{"compound": "amorphous 2:1:3 indium-gallium-zinc oxide", "system": "Zn atom (bonded to 4 O; 3.11 Å from the defect) at interstitial H (charge -1; as H on metal; nearest metals Zn at 1.7 Å, Zn at 1.9 Å, Zn at 2.5 Å, Zn at 2.8 Å and Zn at 3.1 Å)", "method": "HSE06 on r²SCAN geometries", "remark": "such values missed their lab check; a learned potential made the glass; usually not the lowest form at this charge; includes a lasting rearrangement of the glass", "⁶⁷Zn quadrupole coupling C_Q (eQV_zz/h) [MHz]": -20.6}
{"compound": "amorphous indium gallium oxide with an atomic In:Ga ratio of 1:1", "system": "O atom (bonded to 3 Ga at 1.85 to 2.04 Å), non-defective cell, melt-quench realization 7", "method": "r²SCAN with semicore states", "remark": "such values missed their lab check; a learned potential made the glass", "¹⁷O NMR quadrupolar coupling parameter C_Q [MHz]": 4.65}
{"compound": "ferroelectric orthorhombic hafnium oxide", "system": "Zr_Hf–H_i complex, q = -1, point group C1", "method": "RPBE at r²SCAN's lattice", "shortest H–Hf bond length at the defect [Å]": 1.956}
{"compound": "gas-phase reaction Mo(cyclo[CH2CHCHCHCHCHCH])(CO)2 + Si(NH2)(OSiH3)3 → MoH(NHSi(OSiH3)3)(cyclo[CH2CHCHCHCHCHCH])(CO)2", "system": "second reactant: a molecular model of an amino group on oxide; surface modeled: silicon oxynitride", "method": "transition-state theory with Eckart tunneling on ωB97M-V//ωB97X-D3(BJ)", "remark": "not checked against measurements", "log10 of the bimolecular rate constant in cm³/(molecule·s) at 100 °C (high-pressure limit)": -19.5, "log10 of the bimolecular rate constant in cm³/(molecule·s) at 200 °C (high-pressure limit)": -19.1, "log10 of the bimolecular rate constant in cm³/(molecule·s) at 300 °C (high-pressure limit)": -18.8, "log10 of the bimolecular rate constant in cm³/(molecule·s) at 400 °C (high-pressure limit)": -18.6}
{"compound": "amorphous-phase Y2O3", "system": "reaction Y-O + NH3 → Y-NH2 + H-O of one molecule with one Y-O bond, reaction at one typical 2.16 Å bond, where the attacked Y has 6 O ligands and the departing O binds 4 Y at 87°, 100° and 105° to that bond", "method": "rev-vdW-DF2 on r²SCAN+rVV10 geometries", "remark": "barely checked against measurements; a learned potential made the glass; other bonds change too; probably about 0.2 eV too low, to judge by coupled cluster on molecules; the search is unsure in glasses with a metal; next to no barrier is left with zero-point energy; the attacked bond doesn't fully break", "Ea (from the molecule's lowest state next to the bond) [eV]": 0.05}
{"compound": "reactant complex of the gas-phase oxidative addition Ir(Me-amd)(CO) + SiH2Cl2 → IrH(Me-amd)(SiHCl2)(CO)", "system": "singlet; Me-amd: N,N'-dimethylacetamidinate", "method": "PBE0-D3(BJ)//ωB97X-D3(BJ)", "remark": "not checked against measurements", "enthalpy minus the summed enthalpies of the isolated reactants, all at 298 K [kJ mol⁻¹]": -27.5}
{"compound": "zinc telluride (ZnTe)", "space_group": "F-43m, #216", "system": "Sb_Zn, most stable geometry for each charge state", "method": "hybrid DFT (HSE06)", "remark": "not checked against measurements", "triply degenerate eigenvalue of the elastic dipole tensor (q = +2, EF = Ev, > 0 for dilatation of the crystal) [eV]": 9.2}
{"compound": "alpha-quartz silica", "space_group": "P3221, #154", "system": "Sn_Si–V_Si complex, overall spin moment 0 μB when the defect charge is 0, 1 μB when it is -1", "method": "DD-r²SCAN", "remark": "a lower electronic state was found; the same atoms are lower as another defect; the carrier changes its orbital on the way; one vibration describes it poorly; such barriers missed their lab check, and real ones can be far lower", "ΔEb for e⁻ capture (Marcus), initial charge state 0 [eV]": 0.28, "height of the crossing point above the initial-state minimum in the configuration coordinate diagram, hole capture at q = -1 [eV]": 0.01, "nonradiative hole capture barrier in the Marcus approximation, charge state -1 before capture [eV]": 0.01}
{"compound": "periclase (magnesium oxide)", "system": "B_Mg–B_Mg complex, charge -1, C2v symmetry, local vibrational mode: the 2nd highest of 5, shared by the defect's B and B", "method": "RPBE at r²SCAN's lattice", "remark": "its lab check passed, but had no case like this", "harmonic vibrational frequency [cm-1]": 974}
{"compound": "wurtzite AlN", "space_group": "P63mc", "system": "Mg on Al's site next to Zn on Al's site, charge -1, spin 1/2, about Cs symmetry, nucleus: Mg with 4 N at 2.00 to 2.07 Å, part of the defect, 2.05 Å from the atom with the most spin", "method": "hybrid DFT (HSE06)", "magnesium-25 quadrupole coupling constant eQV_zz/h [MHz]": 7.57, "EFG asymmetry parameter η": 0.80, "net spin within the atom's Voronoi cell [electrons]": 0.007, "s contribution to the site's PAW-sphere spin magnetisation [electrons]": -0.002, "spin-up minus spin-down p occupation in the atom's PAW sphere [electrons]": 0.002, "d-projected spin magnetization within the atom's PAW sphere [electrons]": 0.003}
{"compound": "amorphous gallium zinc oxide with an atomic Ga:Zn ratio of 1:1", "system": "Ga atom (bonded to 4 O; 3.22 Å from the defect) at an O vacancy holding one H (charge -1; as H on metal; the missing O was bonded to 1 Ga and 3 Zn; nearest metals Zn at 1.7 Å, Zn at 1.9 Å, Ga at 2.2 Å, Zn at 2.6 Å and Ga at 3.2 Å)", "method": "DFT (r2SCAN)", "remark": "such values missed their lab check; a learned potential made the glass; metals trap two of the electrons", "⁷¹Ga NMR quadrupolar coupling parameter C_Q [MHz]": 15.4, "EFG asymmetry parameter η": 0.66}
{"compound": "clean GaAs(110) slab", "system": "F atom (in F3S, which has no bond to the surface; bonded to S; F-S 1.53 Å) of reacted SF6 (split into F3S (with no bond to the surface) and 3 × F (on Ga)), adsorbed at an areal density of 0.74/nm²", "method": "HSE06 ΔSCF on r²SCAN+rVV10 geometries", "remark": "its lab check passed, but had no case like this; other products may be lower; less sure, as electrons probably drifted into a level that the hole pulls down; a charge-transfer final state, so the main line may lie higher", "binding energy Eb of the fluorine 1s level with respect to the vacuum level of the surface without adsorbates (calibrated to one measured line) [eV]": 693.62}
{"compound": "GaN(10-10) with F singly capping each top Ga and H singly capping each top N, after replacing 4.1 N per nm² with 3 F each", "system": "0.99 nm² supercell", "method": "r²SCAN+rVV10", "no. of broken back bonds (whole cell)": 0}
{"compound": "reaction Al(N(CH3)2)(Me-amd)* → Al(N(CH3)2)* + Me-amd* on Al-terminated NiAl(100)", "system": "Me-amd: N,N'-dimethylacetamidinate", "method": "harmonic transition-state theory on RPBE//rev-vdW-DF2", "log10 k_fwd (s⁻¹) at 200 °C": 13.0, "log10 k_fwd (s⁻¹) at 300 °C": 13.1, "log10 k_fwd (s⁻¹) at 400 °C": 13.1, "log10 kb (s⁻¹ per site, unit coverages) at 300 °C": 8.3}
{"compound": "4H-SiC(11-20) slab with the remaining surface sites capped by H atoms", "system": "reaction SiH2Cl* + H* → SiH2* + HCl(g) (elimination from an adsorbed fragment; the group's Cl leaves with the other site's H) at two bonded surface atoms (Si-SiH2Cl and C-H), cell area 1.07 nm²", "method": "transition-state theory on rev-vdW-DF2//r²SCAN+rVV10", "remark": "not checked against measurements; the reference surface relaxed to a lower form", "log₁₀(k/s⁻¹) for barrier crossing at 1100 °C": 1.0, "log₁₀(k/s⁻¹) for barrier crossing at 1350 °C": 2.9, "log₁₀(k/s⁻¹) for barrier crossing at 1600 °C": 4.3}
{"compound": "polar Pca2₁ HfO2 with cation-site Y and anion-site H fractions of 6.25% and 3.12% respectively", "system": "zero pressure, one Hf30Y2O62H2 SQS", "method": "hybrid DFT (HSE06)", "mean static relative permittivity at constant strain": 20.6, "static k value along the long a-axis at fixed strain": 18.1, "κ along b (static, fixed strain)": 21.9, "static dielectric tensor component ε33 at fixed strain, with 3 along the polar axis c": 21.9}
{"compound": "the reaction SiH3CH3* → SiH2CH3* + H* on Ni/Si-terminated NiSi(111) precovered with 6.9 Cl per nm²", "system": "1.16 nm² cell", "method": "optB88-vdW//rev-vdW-DF2", "remark": "the same calculation in rev-vdW-DF2 missed its lab check on clean surfaces' barriers; the saddle has no imaginary mode on a rigid slab; the surface itself rearranges; any barrier to entering the layer is left out", "Ea,app (from the gas-phase reactant) [eV]": 0.18}
{"compound": "clean RuAl(110) slab", "system": "C atom (bonded to H and 2 C, and to Ru of the surface; one of 4 alike) of intact adsorbed CpH, adsorbed at an areal density of 1.00/nm²", "method": "RPBE ΔSCF on r²SCAN+rVV10 geometries", "remark": "not checked against measurements", "core-level C 1s binding-energy shift (relative to C bonded to H and 2 C in gaseous CpH, a mean over 4 such atoms, after adding the adsorbate-free surface's work function) [eV]": -1.78}
{"compound": "m-zirconia", "system": "Al_Zr–Ga_Zr complex, charge 0, atom: O with 1 O at 1.50 Å and 1 Al at 1.86 Å, 1.9 Å from the defect", "method": "HSE06 ΔSCF on r²SCAN geometries", "remark": "such values missed their lab check", "O 1s BE shift referenced to the same crystallographic site in the pristine host [eV]": 2.22, "O 1s binding energy minus its site-averaged value in the defect-free lattice [eV]": 1.97}
{"compound": "W on Mo's site in free-standing monolayer MoS2 (2H) under 2% biaxial tension", "method": "rev-vdW-DF2", "stable charge state at midgap Fermi level [e]": 0.00}
{"compound": "HZO (HfZrO4)", "space_group": "Pc, #7", "system": "C_O–C_O complex, polar orthorhombic phase, Hf and Zr in alternate (001) planes, charge -1, spin 1/2, on the O site with 2 Hf and 2 Zr at a mean 2.19 Å and the O site with 2 Hf and 2 Zr at a mean 2.19 Å, about C1 symmetry, nucleus: C with 1 C at 1.46 Å, 2 Zr at 2.19 to 2.21 Å and 2 Hf at 2.33 to 2.56 Å, part of the defect and with the most spin", "method": "r²SCAN on HSE06 geometries", "remark": "this charge is never the stable one; in a test radical the isotropic part was over 25% off the all-electron value", "A_iso(¹³C) [MHz]": 54.2, "b(¹³C) (where A∥ = a + 2b) [MHz]": 37.6}
{"compound": "InAs", "space_group": "F-43m", "system": "in shear on (111) along [11-2], other stresses relaxed", "method": "DFT-PBEsol", "remark": "the same calculation in r2SCAN missed its lab check", "ideal shear strength (ISS) taken as the first peak in true stress [GPa]": 3.14}
{"compound": "fully NH-covered TiN(111), with NH on the N sites that continue the bulk lattice", "system": "Ga atom (in C2H6Ga; bonded to 2 C, and to 2 N of the surface) of the adsorbed product of the step N-H* + GaMe3 → N-GaMe2* + CH4, adsorbed at an areal density of 1.08/nm²", "method": "r²SCAN ΔSCF on r²SCAN+rVV10 geometries", "remark": "not checked against measurements; an idealized termination; the product may have lower forms; the hole is probably overscreened in this small cell", "work-function-corrected Ga 2p3/2 core-level shift relative to Ga bonded to 3 C in gaseous GaMe3 (adsorbate-free surface Φ added) [eV]": -3.60, "final-state (screening) part of the Ga 2p3/2 shift (relative to Ga bonded to 3 C in gaseous GaMe3, after adding the adsorbate-free surface's work function) [eV]": -2.23}
{"compound": "Cl-terminated Ge(100)-(2×1) (one Cl per dimer atom)", "system": "one impact of a neutral 25 eV Ar atom, normal incidence, impact parameter 0.71 Å to Ge (2.6 Å below the top) and 1.29 Å to another Ge (4.0 Å below the top), slab at 0 K", "method": "r²SCAN molecular dynamics", "remark": "not checked against measurements; one trajectory, not a mean", "E_kin(reflected Ar) [eV]": 3.25, "percentage of initial kinetic energy retained by the reflected argon [%]": 13.0, "Ar reflection angle (from the surface normal) [degrees]": 10, "deflection angle of the reflected Ar from its incoming direction [degrees]": 170}